Computed values

tetragonal LaVO$_4$, (110) surface plane, terminated by 2 O over LaV, from the bulk band edges / r²SCAN / CBM depth below vacuum: 4.22 eV
6H-Ba$_3$CoSb$_2$O$_9$, (0001) surface plane, terminated by a half layer of Co over BaO$_3$ / r²SCAN+U / displacement of surface cobalt atoms away from the middle of the slab: -0.76 angstrom
Ba$_2$LaNb$_{0.75}$Bi$_{0.25}$O$_6$ [C2/m, #12], randomly substituted solid solution / r²SCAN / heat of formation: -3.12 eV atom⁻¹
rhombohedral Bi$_3$S$_4$ (bismuth sulfide) [R$\bar{3}$m, #166] / r²SCAN+rVV10 / calculated E$_g$ (1L): 0.00 eV
cubic antiperovskite Ca3GeO [Pm-3m], self-trapped electron / r²SCAN (remark: no self-trapped carrier was found) / E$_{trap}$: 0.00 eV
monoclinic MnGeS$_4$ [C2/m, #12], (100) surface plane, terminated by 2 S over MnGe / r²SCAN+rVV10 / surface energy: 0.16 J m-2
HfTiO4 [P2/c], (010) surface, ending in 2 O over Hf / r²SCAN / azimuthally averaged tensile surface stress: 2.3 N/m
orthorhombic Y-Rh-In compound Y$_5$Rh$_2$In$_4$ [Pbam, #55], (100) surface plane, terminated by Y over In / r²SCAN / surface energy: 1.16 J m-2